DFT results

β-Si3N4 [P63/m], interstitial Au, charge -2, spin 1/2, about Cs symmetry, nucleus: N with 3 Si at 1.69 to 1.82 Å, 1.82 Å from the atom with the most spin, mean of 2 alike
functional: PBEsol on HSE06 geometries
remark: this charge is never the stable one
¹⁴N Fermi contact hyperfine constant: 25.6 MHz
b(¹⁴N) in A∥ = a + 2b: 1.70 MHz
¹⁴N nuclear quadrupole coupling constant: -1.97 MHz
spin density integrated over the atom's Voronoi cell: 0.048 electrons